DFT results

crystal	space group	functional	bulk modulus B [GPa]	experimental value
Sc$_{3}$B$_{4}$S	P$\bar{6}$m2	r2SCAN meta-GGA	167	-
CsF	P63/mmc	r2SCAN meta-GGA	26	CsF (NaCl structure, Fm-3m): bulk modulus 23.5 GPa (298 K, adiabatic)
Th$_{3}$CrLu$_{2}$O$_{12}$	Cmmm	r2SCAN meta-GGA	172	-
A15 Ta$_{3}$Sb	-	r2SCAN meta-GGA	199	-
BaGeO$_{3}$	P6$_{3}$cm	r2SCAN meta-GGA	76	-
PtKSi$_{2}$P	I4mm	DFT (PBEsol)	90	-
UMnPbSrO$_{6}$	Pc	r2SCAN+U	118	-
Ag$_{6}$PdLi	Fm$\bar{3}$m	r2SCAN meta-GGA	100	-
Hf3Si	Pm-3n	r2SCAN meta-GGA	123	-
Be$_{2}$SiO$_{4}$	P$\bar{4}$2m	r2SCAN meta-GGA	170	Be2SiO4 (phenacite, R-3): bulk modulus 212.8 GPa (single crystal, 298 K, adiabatic)
CeCmO4	I41/amd	r2SCAN meta-GGA	184	-
Ru$_{3}$Ta$_{5}$	R$\bar{3}$m	r2SCAN meta-GGA	255	-
HgBa$_{2}$Si	Fm$\bar{3}$m	r2SCAN meta-GGA	32	-
ReWVSe$_{3}$S$_{3}$	P6$_{3}$	r2SCAN+rVV10	52	-
Cs3SrBiZrTe3	P-1	r2SCAN meta-GGA	16	-
Cs2Rb8Cr11Te16	P1	r2SCAN meta-GGA	16	-
CoMg$_{15}$O$_{16}$	P4/mmm	r2SCAN+U	169	-
PH$_{2}$F$_{6}$B	P1	r2SCAN+rVV10	14	-
NbTi$_{2}$O$_{3}$	P$\bar{6}$2m	r2SCAN+U	200	-
V$_{4}$CeO$_{12}$	Pbcn	r2SCAN meta-GGA	22	-
Li2Ga3AlAs2Te4	Cm	r2SCAN+rVV10	42	-
CrTiSbO6	P2/c	r2SCAN+U	235	-
TiRuTe	F-43m	r2SCAN+rVV10	163	-
ZnPt$_{4}$Si$_{3}$	R3	DFT (PBEsol)	185	-
CoFe$_{6}$V$_{2}$	I4/mmm	r2SCAN meta-GGA	166	-
Li2Zr2Rh2TlBi	I-42d	r2SCAN meta-GGA	123	-
BiSc$_{3}$As$_{2}$	P$\bar{3}$m1	r2SCAN meta-GGA	81	-
Cd$_{4}$Mg$_{2}$LuLiTe$_{8}$	P3m1	r2SCAN meta-GGA	36	-
TaTiCaLiO$_{6}$	R3	r2SCAN meta-GGA	137	-
Ni2Be3Si	R-3m	r2SCAN meta-GGA	172	-
Cu$_{4}$Ge$_{3}$O$_{8}$	R$\bar{3}$m	r2SCAN meta-GGA	159	-
InPb2Bi	I4/mmm	r2SCAN meta-GGA	43	-